Relaxed structures from a DFT study of a free-standing (001) film of 10 cation layers cut from rutile (P42/mnm) TiO2; 2×2 cell, with 8 HF taken up on each face per 84 Å² cell

They can include metastable forms, forms that only their symmetry keeps from distorting, and reference structures, such as a clean host or a free molecule. Many lattices were held, and may come from another functional. Learned potentials proposed many of the starting structures, and made any amorphous part.

A film (16 F, 16 H, 80 O and 40 Ti atoms), relaxed in r2SCAN+rVV10:
152
Lattice="9.1678 0 0 0 9.1678 0 0 0 30.4" pbc="T T F"
H 4.175 2.009 7.037
H 8.673 1.99 6.999
H 8.726 6.565 7.02
O 3.753 1.134 7.145
O 8.283 5.705 7.149
O 8.266 1.118 7.153
F 0.666 3.507 7.207
F 5.284 3.485 7.197
F 0.652 8.085 7.171
F 5.464 8.189 7.168
F 3.624 5.534 7.285
H 2.822 1.288 7.412
H 7.339 1.273 7.447
H 7.354 5.9 7.391
H 3.308 7.297 7.787
H 2.177 5.618 7.884
Ti 0.198 0.001 8.548
Ti 4.746 4.63 8.494
Ti 4.803 9.116 8.528
O 1.472 1.255 8.586
O 6.056 1.285 8.625
Ti 0.11 4.512 8.607
O 1.476 5.823 8.554
O 6.046 5.854 8.61
O 3.21 7.869 8.569
F 3.174 3.302 8.731
F 7.705 3.339 8.658
F 7.762 7.918 8.72
O 3.73 0.896 10.036
O 8.336 0.937 10.035
Ti 2.28 2.147 10.03
Ti 6.777 2.205 10.022
O 0.855 3.604 10.037
O 5.457 3.627 10.046
O 3.728 5.509 10.032
O 8.352 5.51 10.019
Ti 6.815 6.779 10.04
O 0.885 8.201 10.042
Ti 2.32 6.89 10.081
O 5.487 8.21 10.061
Ti 4.548 0.007 11.516
O 1.429 1.354 11.508
O 6.005 1.363 11.511
O 3.173 3.176 11.515
O 7.763 3.196 11.526
Ti 4.492 4.552 11.454
Ti 9.107 4.567 11.522
O 1.435 5.95 11.495
O 6.019 5.939 11.503
O 3.185 7.767 11.499
O 7.771 7.762 11.524
Ti 9.064 9.157 11.483
O 3.708 0.88 12.986
O 8.283 0.889 12.985
Ti 2.272 2.298 12.995
Ti 6.889 2.336 12.99
O 0.904 3.669 12.983
O 5.482 3.659 12.983
O 3.707 5.472 12.984
O 8.294 5.473 12.99
Ti 2.235 6.867 13.005
Ti 6.888 6.88 13.007
O 5.482 8.246 12.982
O 0.907 8.251 12.985
Ti 0.019 0.007 14.447
Ti 4.62 4.581 14.406
O 1.408 1.378 14.462
O 5.996 1.377 14.464
O 3.2 3.173 14.461
O 7.785 3.177 14.463
Ti 0.022 4.554 14.486
O 1.412 5.958 14.464
O 5.996 5.957 14.465
O 3.199 7.753 14.461
O 7.782 7.76 14.462
Ti 4.622 9.147 14.455
O 3.702 0.877 15.935
O 8.289 0.881 15.938
Ti 6.877 2.257 15.946
O 0.907 3.667 15.937
O 5.493 3.668 15.941
O 3.7 5.467 15.935
O 8.292 5.466 15.934
Ti 2.337 6.869 15.935
O 0.91 8.246 15.933
O 5.493 8.251 15.94
Ti 2.356 2.275 15.951
Ti 6.9 6.854 15.971
O 1.414 1.367 17.412
O 5.999 1.374 17.417
O 3.197 3.176 17.412
O 7.777 3.178 17.418
Ti 0.005 4.546 17.42
Ti 4.566 4.566 17.365
O 1.419 5.954 17.41
O 5.998 5.954 17.413
O 3.196 7.758 17.415
O 7.779 7.759 17.416
Ti 0.019 9.096 17.391
Ti 4.581 9.125 17.419
O 3.726 0.903 18.889
O 8.299 0.897 18.89
Ti 2.19 2.262 18.907
Ti 6.863 2.27 18.891
O 0.899 3.665 18.878
O 5.482 3.655 18.896
O 3.729 5.478 18.904
O 8.315 5.485 18.899
Ti 2.228 6.861 18.885
Ti 6.803 6.884 18.94
O 0.891 8.229 18.875
O 5.466 8.247 18.882
O 7.78 3.219 20.341
Ti 4.607 4.548 20.296
Ti 4.576 0.121 20.376
Ti 9.076 0.058 20.37
O 1.459 1.325 20.366
O 6.023 1.362 20.36
O 3.18 3.219 20.353
Ti 9.117 4.65 20.376
O 1.474 5.918 20.383
O 6.029 5.916 20.362
O 3.148 7.823 20.363
O 7.746 7.8 20.354
F 0.888 3.51 21.681
F 0.833 8.086 21.741
F 5.465 8.12 21.664
O 3.765 0.999 21.818
O 8.346 0.976 21.768
Ti 2.498 2.262 21.846
O 5.501 3.548 21.825
O 3.768 5.604 21.84
O 8.341 5.573 21.793
Ti 2.407 6.92 21.799
Ti 7.086 2.307 21.879
Ti 7.031 6.792 21.902
H 4.468 5.798 22.514
H 5.587 4.116 22.61
H 0.46 0.997 22.94
H 5.117 0.959 22.999
H 0.483 5.532 23.02
F 5.915 5.89 23.114
O 1.386 1.151 23.241
F 7.758 3.236 23.233
F 2.947 3.346 23.226
F 2.966 7.921 23.197
F 7.569 7.941 23.197
O 6.05 1.113 23.258
O 1.415 5.723 23.255
H 6.476 0.238 23.361
H 1.788 0.279 23.401
H 1.856 4.861 23.38

A film (16 F, 16 H, 80 O and 40 Ti atoms), relaxed in r2SCAN+rVV10:
152
Lattice="9.1678 0 0 0 9.1678 0 0 0 31" pbc="T T F"
H 3.292 4.79 7.014
H 4.147 1.942 7.626
H 8.667 6.545 7.64
O 3.672 1.097 7.732
F 5.21 3.57 7.73
O 3.452 5.436 7.712
O 8.261 5.667 7.745
F 5.565 8.327 7.743
F 8.181 0.935 7.834
F 0.939 3.668 7.757
F 0.809 8.137 7.828
H 2.766 1.324 8.038
H 7.33 5.825 8.025
H 2.571 5.623 8.134
H 6.677 1.282 8.432
H 2.535 7.959 8.365
Ti 0.077 0.134 9.066
Ti 0.189 4.511 9.135
O 3.159 7.882 9.112
Ti 4.729 9.035 9.13
O 1.435 1.302 9.198
O 6.013 1.356 9.155
F 7.776 3.321 9.246
Ti 4.77 4.613 9.159
O 1.397 5.878 9.227
O 6.02 5.891 9.166
F 3.199 3.278 9.337
F 7.804 7.871 9.326
O 3.754 0.933 10.62
O 8.296 0.949 10.621
Ti 2.256 2.169 10.628
O 0.875 3.625 10.641
O 5.472 3.659 10.632
O 3.722 5.521 10.594
O 8.294 5.492 10.638
Ti 6.856 6.741 10.628
Ti 2.202 6.832 10.582
O 0.878 8.239 10.639
O 5.446 8.211 10.608
Ti 6.841 2.263 10.706
Ti 9.108 9.11 12.038
Ti 4.488 0.003 12.093
O 1.42 1.367 12.104
O 6.002 1.385 12.089
O 3.167 3.201 12.114
O 7.758 3.196 12.109
Ti 4.455 4.588 12.082
Ti 9.125 4.602 12.101
O 1.414 5.959 12.094
O 5.99 5.969 12.096
O 3.176 7.783 12.094
O 7.748 7.78 12.103
O 3.697 0.902 13.571
O 8.273 0.907 13.574
Ti 2.258 2.314 13.593
Ti 6.888 2.306 13.62
O 0.888 3.68 13.58
O 5.474 3.682 13.563
O 3.693 5.49 13.577
O 8.28 5.485 13.574
Ti 2.286 6.914 13.563
Ti 6.846 6.913 13.59
O 0.888 8.262 13.567
O 5.476 8.272 13.573
Ti 9.162 0.026 15.012
Ti 4.646 4.562 15.02
O 1.402 5.98 15.047
O 3.187 7.776 15.047
Ti 4.609 0.01 15.052
O 1.398 1.391 15.053
O 5.981 1.398 15.055
O 3.192 3.189 15.052
O 7.769 3.197 15.054
Ti 0.007 4.598 15.051
O 5.984 5.974 15.053
O 7.769 7.777 15.05
O 3.691 0.897 16.523
O 8.274 0.9 16.524
Ti 2.33 2.305 16.541
O 0.894 3.684 16.525
O 5.48 3.687 16.53
O 3.689 5.487 16.522
O 8.278 5.486 16.525
Ti 2.299 6.87 16.501
O 0.897 8.264 16.522
O 5.48 8.272 16.525
Ti 6.89 2.284 16.567
Ti 6.896 6.872 16.557
O 1.402 1.383 18.002
O 5.988 1.395 18.007
O 3.183 3.197 18.002
O 7.764 3.198 18.008
Ti 0.004 4.565 18.001
Ti 4.532 4.607 17.966
O 1.407 5.969 17.996
O 5.982 5.975 18.002
O 3.182 7.775 18.003
O 7.765 7.779 18.004
Ti 0.011 9.114 17.969
Ti 4.555 9.131 18.003
O 3.713 0.922 19.479
O 8.286 0.917 19.477
Ti 2.18 2.279 19.498
Ti 6.836 2.277 19.494
O 0.885 3.682 19.465
O 5.468 3.675 19.487
O 3.716 5.496 19.494
O 8.302 5.503 19.485
Ti 2.217 6.894 19.468
Ti 6.787 6.902 19.526
O 0.876 8.247 19.463
O 5.453 8.266 19.471
O 3.168 3.238 20.944
O 7.766 3.237 20.931
Ti 4.602 4.559 20.892
O 7.732 7.82 20.942
Ti 4.556 0.133 20.964
Ti 9.058 0.077 20.954
O 1.446 1.344 20.953
O 6.01 1.379 20.954
Ti 9.103 4.67 20.957
O 1.461 5.937 20.968
O 6.015 5.934 20.951
O 3.135 7.841 20.95
F 0.874 3.528 22.269
F 0.819 8.104 22.325
F 5.452 8.139 22.252
O 3.752 1.018 22.406
O 8.335 0.995 22.36
Ti 2.481 2.281 22.436
O 5.491 3.569 22.418
O 3.754 5.623 22.429
O 8.328 5.591 22.38
Ti 2.387 6.931 22.385
Ti 7.083 2.327 22.475
Ti 7.019 6.811 22.49
H 4.454 5.823 23.102
H 5.575 4.138 23.202
H 0.451 1.007 23.53
H 5.105 0.983 23.582
H 0.466 5.545 23.604
F 5.902 5.91 23.702
O 6.037 1.134 23.847
O 1.376 1.164 23.83
F 7.749 3.256 23.829
F 2.932 3.363 23.816
O 1.397 5.738 23.843
F 2.947 7.937 23.782
F 7.556 7.96 23.786
H 6.46 0.258 23.948
H 1.782 0.292 23.986
H 1.84 4.877 23.97

A film (16 F, 16 H, 80 O and 40 Ti atoms), relaxed in r2SCAN+rVV10:
152
Lattice="9.1678 0 0 0 9.1678 0 0 0 30.5" pbc="T T F"
H 6.612 4.166 7.04
H 1.993 8.717 7.022
H 6.573 8.652 7.001
O 5.737 3.744 7.145
O 1.131 8.276 7.147
F 3.509 0.64 7.177
F 8.1 0.662 7.201
F 8.079 5.264 7.207
F 3.619 5.451 7.172
O 5.702 8.248 7.162
F 0.962 3.611 7.292
H 5.889 2.81 7.404
H 1.322 7.344 7.384
H 5.859 7.323 7.464
H 2.724 3.298 7.797
H 1.051 2.167 7.889
Ti 0.058 4.729 8.505
Ti 4.55 4.786 8.527
Ti 9.101 0.103 8.598
Ti 4.59 0.191 8.559
O 1.248 1.463 8.559
O 5.852 1.461 8.585
O 3.299 3.199 8.576
O 1.282 6.035 8.608
O 5.878 6.042 8.635
F 7.898 3.158 8.735
F 3.345 7.747 8.719
F 7.932 7.696 8.659
O 8.199 0.841 10.037
O 3.629 0.872 10.047
Ti 6.73 2.278 10.025
O 0.935 3.718 10.038
O 5.492 3.718 10.041
O 8.223 5.445 10.05
Ti 2.208 6.805 10.026
Ti 6.799 6.766 10.037
O 0.938 8.339 10.015
O 5.533 8.325 10.039
Ti 2.317 2.307 10.096
O 3.635 5.476 10.063
O 1.377 1.42 11.5
O 5.949 1.418 11.511
O 3.197 3.173 11.506
O 7.77 3.16 11.518
Ti 9.145 4.486 11.467
Ti 4.584 4.554 11.521
O 1.366 6.009 11.501
O 5.956 5.991 11.515
O 7.793 7.749 11.53
O 3.188 7.757 11.522
Ti 4.599 9.048 11.499
Ti 9.155 9.084 11.5
O 3.68 0.891 12.99
O 8.261 0.892 12.979
Ti 2.296 2.208 13.022
Ti 6.889 2.273 12.983
O 0.903 3.694 12.984
O 5.478 3.694 12.99
O 3.673 5.47 12.986
O 8.258 5.465 12.99
Ti 2.308 6.87 12.981
Ti 6.947 6.856 13.021
O 0.899 8.282 12.991
O 5.482 8.269 12.989
Ti 9.14 0.023 14.443
Ti 0.024 4.56 14.434
Ti 4.605 0.007 14.462
O 1.381 1.399 14.468
O 5.976 1.393 14.463
O 3.182 3.189 14.464
O 7.77 3.182 14.462
Ti 4.591 4.579 14.468
O 1.389 5.98 14.463
O 5.97 5.98 14.472
O 3.185 7.767 14.463
O 7.768 7.776 14.468
O 3.678 0.903 15.931
O 8.267 0.894 15.94
Ti 6.854 2.324 15.947
O 0.886 3.689 15.945
O 5.47 3.683 15.941
O 3.679 5.483 15.946
O 8.263 5.487 15.933
Ti 2.299 6.855 15.918
O 0.891 8.268 15.925
O 5.468 8.274 15.947
Ti 2.313 2.332 15.969
Ti 6.845 6.854 15.978
Ti 0.011 9.122 17.347
O 1.395 1.39 17.415
O 5.978 1.395 17.422
O 3.177 3.198 17.424
O 7.755 3.196 17.416
Ti 9.11 4.595 17.396
O 1.383 5.982 17.414
O 5.975 5.972 17.419
O 3.16 7.786 17.413
O 7.761 7.778 17.422
Ti 4.52 9.159 17.412
Ti 4.565 4.62 17.455
O 3.691 0.924 18.898
O 8.287 0.919 18.878
Ti 2.175 2.333 18.903
Ti 6.821 2.258 18.894
O 0.872 3.692 18.877
O 5.476 3.682 18.903
O 3.696 5.507 18.884
O 8.277 5.494 18.909
Ti 2.289 6.812 18.879
O 0.866 8.257 18.895
O 5.435 8.265 18.875
Ti 6.815 6.976 18.957
Ti 9.152 0.058 20.252
O 6.014 1.352 20.347
O 3.147 3.258 20.347
Ti 4.56 0.139 20.372
O 1.399 1.371 20.378
O 7.795 3.194 20.378
Ti 4.665 4.508 20.449
Ti 9.109 4.675 20.367
O 1.447 5.942 20.388
O 5.999 5.955 20.371
O 3.134 7.83 20.365
O 7.73 7.83 20.36
F 0.886 3.558 21.701
O 5.477 3.562 21.74
F 0.816 8.124 21.741
F 5.445 8.166 21.675
O 3.727 1.033 21.8
O 8.297 5.575 21.792
Ti 2.388 6.948 21.806
O 8.268 0.918 21.865
Ti 2.474 2.314 21.855
Ti 6.945 2.496 21.906
O 3.736 5.614 21.878
Ti 6.952 6.752 21.9
H 7.95 0.144 22.391
H 4.396 5.686 22.61
H 0.421 1.129 22.876
H 4.98 1.122 22.946
H 0.438 5.574 23.01
O 1.343 1.232 23.229
F 2.961 3.367 23.233
F 5.895 5.981 23.17
F 2.936 7.958 23.197
F 7.558 8.012 23.15
O 5.902 1.259 23.275
F 7.815 3.226 23.258
O 1.364 5.772 23.265
H 1.705 0.34 23.368
H 1.801 4.913 23.407
H 6.239 0.377 23.499

A film (16 F, 16 H, 80 O and 40 Ti atoms), relaxed in r2SCAN+rVV10:
152
Lattice="9.1678 0 0 0 9.1678 0 0 0 31.8" pbc="T T F"
H 4.837 7.997 7.025
H 7.298 0.628 7.742
H 2.635 4.838 7.713
O 8.208 0.958 7.792
F 5.393 3.67 7.836
O 5.444 8.107 7.767
F 3.581 0.778 7.882
F 1.119 3.892 7.927
O 3.398 5.436 7.868
F 8.291 5.624 7.945
F 0.97 8.229 7.91
H 8.109 1.895 8.073
H 5.65 7.206 8.128
H 3.002 6.268 8.178
H 1.99 1.391 8.475
H 8.011 7.071 8.577
O 1.375 1.408 9.235
Ti 4.769 4.542 9.242
Ti 9.09 4.51 9.156
O 7.832 7.775 9.249
Ti 4.562 0.187 9.297
O 5.929 1.327 9.325
O 7.886 3.184 9.268
O 5.861 5.991 9.284
Ti 0.154 9.039 9.264
F 3.287 3.184 9.408
F 1.304 5.998 9.445
F 3.252 7.733 9.368
Ti 6.909 2.266 10.567
O 3.641 0.878 10.749
O 8.3 0.866 10.693
O 0.923 3.719 10.741
O 5.529 3.685 10.73
O 8.232 5.475 10.727
Ti 6.745 6.852 10.678
O 5.469 8.265 10.723
Ti 2.187 2.343 10.813
O 3.657 5.441 10.751
O 0.951 8.278 10.758
Ti 2.353 6.811 10.884
Ti 9.079 4.627 12.149
Ti 4.613 0.028 12.224
O 1.379 1.42 12.207
O 5.987 1.381 12.191
O 3.196 3.167 12.216
O 7.792 3.172 12.193
Ti 4.545 4.59 12.234
O 1.386 5.985 12.239
O 5.964 5.98 12.205
O 3.205 7.748 12.238
O 7.762 7.771 12.198
Ti 9.074 9.155 12.185
Ti 6.856 2.335 13.6
O 3.686 0.887 13.684
O 8.271 0.889 13.679
Ti 2.271 2.313 13.726
O 0.904 3.686 13.691
O 5.485 3.681 13.682
O 3.687 5.464 13.691
O 8.263 5.476 13.682
Ti 6.887 6.877 13.672
O 0.901 8.274 13.679
O 5.483 8.268 13.685
Ti 2.266 6.892 13.778
Ti 0.005 0.004 15.121
Ti 4.602 0.022 15.148
O 7.777 3.182 15.149
Ti 0.031 4.553 15.135
O 1.4 1.387 15.168
O 5.98 1.391 15.152
O 3.196 3.179 15.167
Ti 4.579 4.588 15.205
O 1.392 5.971 15.173
O 5.98 5.974 15.157
O 3.194 7.77 15.179
O 7.773 7.762 15.155
O 3.696 0.892 16.641
O 8.274 0.892 16.622
Ti 6.862 2.309 16.583
O 0.9 3.676 16.639
O 5.488 3.681 16.643
O 3.689 5.471 16.645
O 8.272 5.469 16.645
Ti 6.891 6.84 16.621
O 0.896 8.259 16.625
O 5.487 8.263 16.632
Ti 2.3 2.276 16.673
Ti 2.336 6.883 16.712
Ti 9.129 9.124 18.034
O 1.411 1.385 18.117
O 5.989 1.38 18.108
O 3.196 3.182 18.12
O 7.777 3.178 18.109
Ti 9.162 4.564 18.104
O 1.395 5.963 18.124
O 5.98 5.97 18.113
O 3.19 7.767 18.12
O 7.766 7.763 18.113
Ti 4.618 9.142 18.08
Ti 4.577 4.563 18.198
O 3.708 0.895 19.59
O 8.29 0.897 19.563
Ti 2.301 2.239 19.605
Ti 6.849 2.314 19.556
O 0.9 3.665 19.593
O 5.494 3.684 19.602
O 3.702 5.488 19.604
O 8.266 5.454 19.599
Ti 6.907 6.768 19.591
O 5.457 8.247 19.599
O 0.892 8.258 19.562
Ti 2.259 6.782 19.662
Ti 0.058 0.043 20.919
O 7.771 7.811 21.033
Ti 4.532 9.055 20.993
O 5.987 1.35 21.052
O 1.429 1.358 21.052
O 3.2 3.217 21.076
O 7.782 3.158 21.067
Ti 0.026 4.441 21.105
O 1.385 5.936 21.07
O 6.001 6.005 21.099
O 3.154 7.787 21.065
Ti 4.61 4.634 21.234
F 8.307 0.944 22.427
F 3.676 0.979 22.397
F 0.878 8.174 22.364
Ti 6.693 2.27 22.494
O 0.891 3.559 22.51
O 5.566 3.656 22.49
O 8.253 5.519 22.542
O 3.658 5.574 22.51
Ti 7.005 7.012 22.527
Ti 2.336 2.474 22.575
O 5.474 8.247 22.567
Ti 2.343 6.779 22.651
H 8.936 5.675 23.237
H 5.533 8.894 23.301
H 0.609 0.703 23.626
H 8.853 3.321 23.67
H 5.976 4.928 23.764
O 1.44 1.098 23.939
F 6.088 1.277 23.901
F 1.237 5.979 23.863
F 7.801 7.844 23.88
F 2.993 7.956 23.887
F 3.212 3.101 23.975
O 7.952 3.112 24.023
O 5.938 5.878 24.001
H 4.988 6.074 23.954
H 2.038 0.335 24.094
H 8.052 2.517 24.775

A film (16 F, 16 H, 80 O and 40 Ti atoms), relaxed in r2SCAN+rVV10:
152
Lattice="9.1678 0 0 0 9.1678 0 0 0 31.8" pbc="T T F"
H 0.261 3.429 7.024
H 7.213 0.259 7.721
H 2.716 5.199 7.737
O 0.869 3.533 7.766
O 3.622 5.537 7.794
F 0.819 8.252 7.822
O 7.984 0.851 7.866
F 3.706 1.043 7.939
F 5.553 3.65 7.926
F 8.168 5.363 7.885
F 5.707 8.481 7.927
H 1.074 2.631 8.123
H 3.515 6.475 8.067
H 7.6 1.688 8.179
H 6.574 5.971 8.476
H 3.431 2.492 8.581
O 5.96 5.996 9.236
Ti 0.195 9.128 9.223
Ti 4.501 9.096 9.151
O 1.28 1.407 9.279
O 3.249 3.194 9.254
Ti 4.737 4.46 9.281
Ti 9.148 4.774 9.303
O 1.344 5.916 9.336
O 3.301 7.769 9.267
F 5.889 1.414 9.44
F 7.841 3.148 9.366
F 7.878 7.769 9.407
Ti 2.347 6.837 10.575
O 3.65 0.892 10.722
O 8.243 0.86 10.742
Ti 2.16 2.278 10.681
O 0.887 3.682 10.726
O 3.718 5.452 10.704
O 0.946 8.274 10.726
O 5.508 8.304 10.738
O 5.54 3.695 10.765
O 8.224 5.463 10.754
Ti 6.774 6.93 10.811
Ti 6.92 2.235 10.879
Ti 4.492 0.037 12.138
O 1.384 1.398 12.205
O 5.972 1.404 12.234
O 3.18 3.188 12.199
O 7.79 3.165 12.235
Ti 0.03 4.624 12.236
Ti 4.496 4.573 12.228
O 1.403 5.967 12.197
O 5.963 6.005 12.206
O 3.206 7.758 12.197
O 7.782 7.752 12.213
Ti 9.131 9.166 12.183
Ti 2.284 6.892 13.62
O 3.683 0.896 13.68
O 8.273 0.881 13.677
Ti 2.294 2.305 13.671
O 0.9 3.684 13.687
O 5.484 3.694 13.686
O 3.689 5.477 13.69
O 8.268 5.472 13.686
Ti 6.866 6.869 13.727
O 0.904 8.266 13.676
O 5.49 8.272 13.685
Ti 6.849 2.354 13.762
Ti 9.164 0.01 15.11
Ti 4.609 9.131 15.098
O 1.4 1.392 15.157
O 5.98 1.393 15.171
O 3.191 3.184 15.157
O 7.778 3.187 15.176
Ti 0.047 4.609 15.186
Ti 4.57 4.582 15.212
O 1.4 5.975 15.154
O 5.982 5.973 15.169
O 3.196 7.769 15.155
O 7.778 7.762 15.164
O 3.693 0.895 16.638
O 8.276 0.892 16.623
Ti 2.308 2.252 16.631
O 0.901 3.682 16.644
O 5.483 3.683 16.644
O 3.689 5.475 16.644
O 8.277 5.473 16.647
Ti 2.329 6.89 16.627
O 0.9 8.259 16.624
O 5.488 8.262 16.629
Ti 6.856 2.296 16.671
Ti 6.886 6.858 16.661
Ti 9.149 9.132 18.033
O 1.41 1.387 18.112
O 5.989 1.382 18.118
O 3.192 3.186 18.117
O 7.776 3.181 18.119
Ti 0.027 4.574 18.124
O 1.397 5.964 18.114
O 5.985 5.97 18.116
O 3.187 7.768 18.105
O 7.77 7.764 18.116
Ti 4.57 9.126 18.06
Ti 4.561 4.553 18.194
O 3.708 0.899 19.585
O 8.293 0.9 19.561
Ti 2.305 2.243 19.586
Ti 6.858 2.317 19.59
O 0.897 3.665 19.596
O 5.492 3.683 19.604
O 3.708 5.495 19.6
O 8.271 5.461 19.603
Ti 2.266 6.782 19.631
Ti 6.903 6.771 19.605
O 5.454 8.245 19.593
O 0.892 8.258 19.561
Ti 0.065 0.05 20.919
O 1.43 1.36 21.046
O 7.763 7.82 21.037
Ti 4.536 9.053 20.98
O 5.998 1.34 21.052
O 3.189 3.229 21.07
O 7.779 3.167 21.076
Ti 0.035 4.461 21.116
O 1.402 5.93 21.066
O 6.01 5.999 21.104
O 3.154 7.79 21.054
Ti 4.616 4.62 21.228
F 3.684 0.991 22.386
F 8.312 0.953 22.435
F 0.874 8.168 22.353
Ti 6.687 2.264 22.506
O 0.882 3.556 22.513
O 5.549 3.631 22.47
O 8.267 5.536 22.548
O 3.691 5.586 22.526
Ti 7 7.022 22.532
Ti 2.333 2.474 22.569
Ti 2.364 6.789 22.636
O 5.465 8.243 22.565
H 8.967 5.713 23.224
H 5.477 8.856 23.326
H 0.602 0.715 23.622
H 8.835 3.354 23.664
H 4.979 5.809 23.728
O 1.442 1.098 23.93
F 6.093 1.284 23.92
F 1.254 5.988 23.851
F 7.811 7.839 23.884
F 2.979 7.99 23.865
F 3.206 3.107 23.968
O 7.935 3.15 24.031
O 5.917 5.907 24.006
H 2.033 0.326 24.073
H 6.248 4.997 24.053
H 8.047 2.547 24.776

A film (16 F, 16 H, 80 O and 40 Ti atoms), relaxed in r2SCAN+rVV10:
152
Lattice="9.1678 0 0 0 9.1678 0 0 0 31.6" pbc="T T F"
H 4.713 7.904 7.015
H 3.105 4.718 7.173
H 7.357 0.622 7.56
F 3.636 0.805 7.726
O 8.234 1.01 7.695
F 5.344 3.703 7.713
O 3.425 5.44 7.732
O 5.392 8.069 7.682
F 1.035 3.736 7.832
F 8.328 5.625 7.827
F 0.91 8.198 7.767
H 8.052 1.922 8.024
H 2.614 5.823 8.125
H 5.612 7.187 8.084
H 1.476 1.944 8.339
H 8.01 7.087 8.46
O 1.35 1.422 9.15
Ti 9.071 4.498 9.06
O 7.827 7.792 9.128
Ti 0.172 9.038 9.14
Ti 4.525 0.21 9.153
O 5.917 1.328 9.222
O 7.852 3.194 9.181
Ti 4.775 4.548 9.17
O 5.892 5.979 9.2
F 3.274 3.193 9.306
F 1.361 5.971 9.281
F 3.242 7.778 9.288
Ti 6.893 2.238 10.478
O 8.269 0.849 10.603
O 0.928 3.725 10.635
O 5.517 3.679 10.64
O 3.665 5.453 10.633
O 8.257 5.49 10.618
Ti 6.756 6.88 10.572
O 0.958 8.293 10.63
O 5.477 8.273 10.622
O 3.636 0.891 10.651
Ti 2.218 2.333 10.725
Ti 2.369 6.831 10.776
Ti 9.099 4.621 12.03
Ti 4.631 0.025 12.105
Ti 9.069 0.001 12.08
O 1.377 1.423 12.104
O 5.982 1.391 12.099
O 3.191 3.182 12.12
O 7.793 3.181 12.094
Ti 4.552 4.608 12.146
O 1.39 5.998 12.125
O 5.97 5.985 12.1
O 3.21 7.752 12.129
O 7.774 7.767 12.1
Ti 6.869 2.352 13.51
O 3.684 0.89 13.58
O 8.27 0.893 13.573
Ti 2.277 2.314 13.629
O 0.909 3.692 13.589
O 5.483 3.691 13.579
O 3.687 5.474 13.589
O 8.267 5.481 13.58
Ti 6.901 6.86 13.567
O 0.902 8.281 13.578
O 5.485 8.272 13.58
Ti 2.257 6.894 13.678
Ti 0.003 0.004 15.02
Ti 4.601 0.021 15.023
O 7.777 3.187 15.048
Ti 0.03 4.55 15.03
O 1.397 1.394 15.067
O 5.98 1.396 15.05
O 3.195 3.185 15.066
Ti 4.585 4.591 15.112
O 1.391 5.977 15.07
O 5.982 5.978 15.055
O 3.192 7.775 15.075
O 7.774 7.768 15.054
O 3.694 0.9 16.536
O 8.275 0.898 16.521
Ti 6.851 2.302 16.494
O 0.901 3.684 16.538
O 5.485 3.687 16.539
O 3.688 5.478 16.544
O 8.272 5.477 16.542
Ti 6.893 6.852 16.518
O 0.894 8.265 16.524
O 5.485 8.264 16.528
Ti 2.297 2.275 16.568
Ti 2.328 6.894 16.615
Ti 9.121 9.124 17.938
O 1.407 1.391 18.015
O 5.991 1.385 18.005
O 3.188 3.189 18.02
O 7.774 3.189 18.008
Ti 0.002 4.587 17.997
O 1.395 5.973 18.022
O 5.982 5.974 18.015
O 3.188 7.779 18.016
O 7.764 7.772 18.009
Ti 4.612 9.148 17.96
Ti 4.558 4.584 18.096
O 3.697 0.899 19.48
O 8.294 0.909 19.465
Ti 2.284 2.263 19.491
Ti 6.861 2.338 19.458
O 0.896 3.673 19.495
O 5.485 3.682 19.493
O 3.701 5.498 19.497
O 8.279 5.479 19.494
Ti 6.891 6.768 19.495
O 5.457 8.25 19.493
O 0.881 8.265 19.473
Ti 2.265 6.803 19.582
Ti 0.049 0.063 20.827
O 5.989 1.339 20.935
Ti 4.548 9.102 20.865
O 1.425 1.369 20.967
O 3.196 3.221 20.963
O 7.775 3.174 20.963
Ti 9.167 4.456 21.004
O 1.391 5.957 20.984
O 6.028 5.975 20.986
O 3.15 7.8 20.965
O 7.756 7.831 20.956
Ti 4.648 4.61 21.123
F 3.683 0.983 22.291
F 8.276 0.951 22.309
F 0.903 8.23 22.317
Ti 6.672 2.229 22.425
Ti 2.325 2.486 22.449
O 0.896 3.59 22.397
O 5.552 3.623 22.365
O 3.685 5.558 22.419
Ti 7.008 7.041 22.446
O 5.455 8.217 22.442
O 8.253 5.531 22.457
Ti 2.383 6.778 22.545
H 8.957 5.71 23.126
H 4.972 8.388 23.267
H 1.029 0.335 23.474
H 8.849 3.328 23.513
H 4.966 5.755 23.585
F 1.254 6.028 23.77
F 7.845 7.789 23.817
F 3.13 7.915 23.774
O 1.45 1.124 23.872
F 6.076 1.336 23.853
F 3.18 3.063 23.894
O 7.964 3.11 23.909
O 5.882 5.932 23.902
H 6.27 5.053 24.027
H 2.18 0.762 24.395
H 8.121 2.439 24.585
